DFT results

crystal, space group, case, theory, remark, result
clean TiN(100), -, "reaction Ru(EtCp)2 → C14H17Ru* + H* (by C-H scission, on the surface's metal atoms; Ru(EtCp)2 = bis(ethylcyclopentadienyl)ruthenium) at a full inhibitor layer of butyltrihydroxysilane (bound by Si(nBu)(OH)3 → SiC4H11O3* + ½ H2; 5.6 per nm²), cell footprint 1.78 nm², gas pressure set to 10 Pa", transition-state theory on r2SCAN+rVV10, "not checked against measurements; a surface atom is drawn up, over an unknown barrier; from a constrained structure, not a true saddle; its electronic state is in doubt; the final products' energy is unknown; with estimated vibrations", "log10 of net reaction events per site per second at 150 °C, disregarding competing reactions -100.5; log10 of net reaction events per site per second at 250 °C, disregarding competing reactions -81.5; log10 of net reaction events per site per second at 350 °C, disregarding competing reactions -68.5"
CuAu-I ordered As2GaIn, -, "(H_i + Si_Ga) complex, layer-by-layer In/Ga ordering on (001) in place of the nearly random real alloy, charge q = 0, Cs-symmetric", DFT (r2SCAN), -, "bond length r(Si–H) at the defect centre (64-site cell, one-point Brillouin-zone sampling) 1.515 Å; total magnetic moment (spin contribution) 0 Bohr magnetons"
a parallel bilayer of WS2 sliding from AbA BcB to AbA CaC stacking, -, "under a vertical pressure of 2 GPa, sites lettered from the bottom, anions in capitals", optB86b-vdW, not checked against measurements; sensitive to the choice of valence shells, potential energy barrier for sliding one layer over the other 26.12 meV per unit cell; interlayer sliding barrier per unit area 3.005 meV Å⁻²; max. interlayer shear stress 828 MPa
the second intermediate in the aqueous cleavage of the Si-O bond of SiF2-O in the ring SiF2O(SiH2O)4 (a cluster model of SiO2) by HF2⁻, -, "3 further explicit waters, etchant at 1 mol/L, associative path; at this point: adduct", ωB97M-V/SMD//B3LYP-D4, -, Wiberg bond order (WBO) of the silicon–oxygen bond to the leaving group 0.47; intrinsic atomic orbital partial charge on the central silicon atom 1.94 e; q_IAO(leaving O) -0.97 e
the gas-phase dissociative ionization e⁻ + YCl3(CO) → YCl3⁺ + CO + 2 e⁻, -, -, PBE0-D3(BJ)//ωB97X-D3(BJ), not checked against measurements, thermochemical onset at 0 K 11.02 eV
gaseous tris(dimethylamino)silane (SiH(NMe2)3), -, "N atom (bonded to 2 C and Si; one of 3 alike), free molecule", HSE06 ΔSCF on r2SCAN+rVV10 geometries, -, N 1s photoelectron peak position on a vacuum-referenced binding-energy scale calibrated with one experimental line 403.79 eV; nitrogen 1s core-electron binding energy shift (ΔCEBE) from N bonded to 3 H in gaseous NH3 -1.73 eV
amorphous SiO2 with 4.1 OH/nm², -, "WCl5 adsorbed on a full inhibitor layer of bis(dimethylamino)dimethylsilane (bound by SiMe2(NMe2)2 + H* → SiC4H12N* + C2H7N; 2.1 per nm²), less one molecule per cell,, A = 1.45 nm² per cell", transition-state theory on r2SCAN+rVV10, not checked against measurements; a better pose may have been missed; one patch of a glass that a learned potential made; the reference layer relaxed to a lower form; the slab has a lower form; with estimated vibrations, Arrhenius Ea for molecular desorption at 400 °C 0.91 eV; log10 of the pre-exponential factor for molecular desorption in s⁻¹ at 400 °C 17.6; log10 of the rate coefficient for molecular desorption in s⁻¹ at 250 °C 8.8; log10 of the rate coefficient for molecular desorption in s⁻¹ at 400 °C 10.8; log10 of the rate coefficient for molecular desorption in s⁻¹ at 550 °C 12.0
the reaction MoO(NH)(OH)Cl* → MoO(OH)Cl* + NH* on Mo/N-terminated β-Mo2N(001), -, -, harmonic transition-state theory on rev-vdW-DF2, this method missed its lab check on barriers, "log10 of the rate constant of the forward reaction in s⁻¹ at 200 °C -2.1; log10 of the rate constant of the forward reaction in s⁻¹ at 300 °C 0.5; log10 of the rate constant of the forward reaction in s⁻¹ at 400 °C 2.4; log10 of the site-normalized backward rate constant in s⁻¹ at unit coverages, 300 °C 2.0"
ZnO (space group P6_3mc) doped with 5.9×10²⁰ cm⁻³ of Sb replacing 1.39% of the Zn atoms, -, "ordered neutral dopants, r2SCAN lattice parameters of the pristine host, site symmetry 3m, spin-orbit coupling neglected", TASK on r2SCAN geometries, "not checked against measurements; another form is close in energy, and other methods may prefer it", "ratio of doped to pristine band group velocity at the Fermi level, with supercell folding corrected for 0.92; Fermi-surface spectral weight of the unfolded band 87 %; projection of the band onto Sb atoms at the Fermi surface 3.0 %; contribution of the replaced host atom to the band at the Fermi surface before doping 0.7 %"
hydrogen-terminated germanium (110) with one Ge-H bond per top-layer atom, -, "etch step (*Ge)(*GeH)2GeH + HF(g) + HF(g) → (*Ge)(*GeH)2GeF + HF(g) + H2(g) (HF replacing H, with a second HF as the proton's relay), simulation cell of 1.36 nm²", r2SCAN+rVV10, not checked against measurements, energy change on co-adsorbing the two unreacted molecules (negative means bound) -0.53 eV; ΔE_rxn with reactants and products at infinite separation -0.42 eV; energy of the adsorbed products relative to the separated reactants -0.91 eV; energy required to desorb both gaseous products 0.49 eV
MoOCl4(a) + H(a) → MoOCl3(a) + HCl(a) on Mo3Si(110) (Si-terminated), -, -, rev-vdW-DF2, "this method missed its lab check; the saddle is only one stage's, and another may be higher; DFT didn't follow the whole path", activation energy Ea (reference: reactants adsorbed separately) 1.03 eV
[1-100] symmetric tilt grain boundary with (11-22) boundary plane in hcp Hf, -, -, RPBE, the same calculation in r2SCAN missed its lab check; the boundary is a wide layer, σGB (grain boundary energy) 0.394 J m-2
pseudomorphic Pd overlayer on V(110), -, -, RPBE, the same calculation in r2SCAN+rVV10 missed its lab check on wetting; this method wrongly makes the bulk metal magnetic, "energy cost per film atom of growing monolayer 1 from strain-free bulk metal (negative when wetting is favoured) -0.91 eV; film growth energy per atom for monolayer 2, referenced to the relaxed bulk metal 0.17 eV; film growth energy per atom for monolayer 3, referenced to the relaxed bulk metal 0.16 eV; formation energy of the first monolayer per unit area, from the bulk metal and the bare substrate -2.25 J m-2"
gas-phase reaction PH2Et → PH3 + C2H4, -, -, transition-state theory on ωB97M(2)//PBE0-D3(BJ), not checked against measurements, log10 k_uni (s⁻¹) in the high-pressure limit at 200 °C -20.3; log10 k_uni (s⁻¹) in the high-pressure limit at 300 °C -14.3; log10 k_uni (s⁻¹) in the high-pressure limit at 400 °C -10.1
amorphous Ga2O3 (a-Ga2O3), -, "O atom (bonded to 3 Ga; 3.43 Å from the defect) at an O vacancy (charge 0; the missing O was bonded to 3 Ga; nearest metals Ga at 1.5 Å, Ga at 1.7 Å, Ga at 2.0 Å, Ga at 2.8 Å and Ga at 3.1 Å)", HSE06 on r2SCAN geometries, such values missed their lab check; a learned potential made the glass, ¹⁷O quadrupolar coupling constant C_Q 6.46 MHz
"free-standing HfO2 slab (parent phase: polar orthorhombic Pca21, orientation: (011), cation layers: 8)", -, "polarization axis c, -1.5% applied biaxial strain, adsorbate-free, faces identified by their as-cleaved polarity", LDA on r2SCAN+rVV10 geometries, "not checked against measurements; the film left that phase as it relaxed, and what it became depends on the search", "slab excess energy over the equally strained bulk, divided by the combined area of both faces 1.578 J m-2; ΔE vs. unstrained bulk m-phase (P21/c) 492.0 meV per cation; vacuum level of the positively polarized surface relative to the negatively polarized surface 0.00 eV"
m-ZrO2(-111) fluorinated to 18.0 F per nm², -, "reaction Zr(CH3)2* + F* + CH4(g) → Zr(CH3)3* + HF(g) at a top Zr atom (originally bonded to already come out onto the surface, 6.4 Å from its site, and has 6 F), for a reconstructed variant of the surface, lateral cell area 1.33 nm²", rev-vdW-DF2//r2SCAN+rVV10, "not checked against measurements; includes a rearrangement of the surface; the surface has many rebuilt forms, and lower ones may exist; the surface is metastable, as it has a lower form", ligand uptake energy (negative = exothermic) 2.43 eV
monoclinic O2Zr, P2_1/c, "(Mg_Zr + C_O) complex, defect charge +4, O site with CN = 3, C1 point symmetry", DFT (r2SCAN), -, average distance between the defect C atom and 2 neighboring O atoms 1.266 Å; total magnetic moment (spin contribution) 0 Bohr magnetons
"SiF4/Si(100)-p(2×2), clean surface with buckled dimers", -, 0.85 intact molecules per nm², rev-vdW-DF2//r2SCAN+rVV10, "the same calculation in r2SCAN+rVV10 missed its lab check; at best metastable, as a reacted form is lower in r2SCAN+rVV10", Ead (negative values indicate attraction to the surface) -0.27 eV
"monoclinic ZrO2(010) slab contacted on both sides by TiN(001), with a surplus of 5.5 O atoms nm⁻²", -, Ti atom (bonded to 5 N at 1.96 to 2.16 Å and 1 O at 2.16 Å; bonded to the added O; 2.2 Å into the electrode from the electrode's outer plane) at O on N's site (4.3 Å into the electrode from the electrode's outer plane) in a stack, DFT (r2SCAN), one small model of the interface, titanium net charge from Bader partitioning of the ground-state density 1.93 e
silicon dangling bond back-bonded to one silicon and two germanium atoms near the interface of HfO2/SiO2 on Si0.75Ge0.25(001) biaxially strained to match silicon, -, "0.6 Å into the Si0.75Ge0.25 from interface 4, the lower (001) face of Si0.75Ge0.25 against SiO2, total charge 0, reaction: Si-H + H′2 → Si-H′ + HH′", hybrid DFT (HSE06), one path at one site in one model; this method missed its lab check, initial-state energy relative to the isolated neutral passivated site and gas-phase H2 0.36 eV; final-state energy relative to the isolated neutral passivated site and gas-phase H2 0.36 eV
"breaking of the Si-O bond in a cluster model of SiO2, Si(OSiH3)F2-OSiH3, on reaction with H2F3⁻ in the aqueous phase", -, "3 additional explicit H₂O, etchant at 1 mol L⁻¹, associative reaction path", ωB97M-V/C-PCM//B3LYP-D4, this method missed its lab check; the change with temperature is unreliable, "log10 k (Eyring, per bond, k in s⁻¹, 80 °C, 1 M etchant) 4.6"
AsGa, -, "Cl_As, defect charge +2, concentration 1e20 cm⁻³, carrier-phonon scattering not included", r2SCAN + T-matrix and Boltzmann transport, "this method missed its lab check on dopants that give free carriers; the defect's scattering is probably a little low; rough, as a distortion around the defect is nearly unstable", κph at T = 200 K 25.7 W/(m K); κph at T = 400 K 15.7 W/(m K); κph at T = 600 K 11.4 W/(m K)
the reaction Mo(CH3)Cl3* + H* → MoCl3* + CH4* on Mo(110), -, -, harmonic transition-state theory on optB88-vdW//rev-vdW-DF2, "the same calculation in rev-vdW-DF2 missed its lab check on barriers; probably too high; only an estimate, as no saddle converged; further bonds break past the saddle", "log10 of the site-normalized backward rate constant in s⁻¹ at unit coverages, 300 °C 8.7"